{"compound": "V-Rh-Pt compound VRhPt₆", "space_group": "No. 123", "method": "DFT-r2SCAN", "sizes of spin moments (with spin-orbit coupling, V) [μB]": 1.38, "sizes of spin moments (with spin-orbit coupling, Rh) [μB]": 0.47}
{"compound": "Tl3LaNp2Se6", "space_group": "C2/m", "method": "r2SCAN+rVV10", "sizes of spin moments (with spin-orbit coupling, Np) [μB]": 3.56, "net spin moment (with spin-orbit coupling) [μB per formula unit]": 7.75}
{"compound": "Hf3FeB7", "space_group": "Cmcm", "method": "DFT-r2SCAN", "sizes of spin moments (with spin-orbit coupling, Fe) [μB]": 1.18}
{"compound": "CuGdOTe", "space_group": "No. 129", "method": "DFT-r2SCAN", "sizes of spin moments (with spin-orbit coupling, Gd) [μB]": 6.83}